First-principles data

| Crystal | Symmetry | Case | Functional | Remark | Result |
|---|---|---|---|---|---|
| Ba2LuScAu2Te6 | C2/m | - | SevenNet-l3i5 (machine-learned potential) | doubtful: the cell and its end members may not have kept one structure | energy relative to the composition-weighted average of BaScAuTe3 and BaLuAuTe3 in their Cmcm forms -0.563 meV per atom |
| MgCdHg2Te4 | R3m | (11-20) surface plane, film 6.9 angstroms in thickness | HSE12 | - | calculated band-gap energy 2.1 eV |
| WMo2Ru3 | P-6m2 | (11-20) surface plane, film 4.1 angstroms in thickness | LDA | - | density of states N(E) averaged over approximately EF ± 0.2 eV 1.298 states/eV per atom |
| HfSn2SiO8 | I-4m2 | neutral vacant tin site (Va_Sn) (8-fold site), supercell size: 48 atoms | HSE06 | - | calculated occupied-unoccupied gap 2.160 eV; total magnetization of the cell 4 Bohr magnetons; largest atomic spin magnetic moment 0.422 Bohr magnetons |
| infinite-layer CaCuO2 | - | fluorine on the oxygen site (F_O), 1 out of 16 | SevenNet-0 (machine-learned potential) | - | substitutional energy -1.3 eV |
| wolframite-type NiMoO4 | - | calcium on the molybdenum site (Ca_Mo), 1 out of 4 | PBEsol | not the ground state | total magnetization of the cell 4.002 Bohr magnetons; largest atomic spin magnetic moment 0.794 Bohr magnetons |
| PtCu6 | R-3m | gold on the platinum site (Au_Pt), 1 out of 4 | PBEsol | - | density of states N(E) averaged over approximately EF ± 0.4 eV 0.305 states/eV per atom |
| In2Ga2BAs5 | Cm | (010) surface plane, film 4.0 angstroms in thickness | HSE06 | - | ionisation energy 5.6 eV |